Calculated properties

| Crystal | Case | Functional | Remark | Quadrupole coupling C_Q of ¹¹⁵In [MHz] | Field-gradient asymmetry η |
|---|---|---|---|---|---|
| amorphous form of InGaZnO4 | In atom (bonded to 5 O; 2.93 Å from the defect) at interstitial H (charge -1; as a hydroxyl; nearest metals Ga at 2.4 Å, In at 2.5 Å, In at 2.7 Å, In at 2.9 Å and In at 3.1 Å) | r2SCAN | such values missed their lab check, which had only other elements; a learned potential made the glass; metals trap two of the electrons, and in HSE06 such forms are almost never as stable as charge +1; includes a lasting rearrangement of the glass; the sign means little, as η is near 1 | -136 | 0.97 |